At the PET-OMAD-S (machine-learned potential) level, MgCdHg2Se4 (Pmm2) shows an atomic volume of 28 Å3/atom.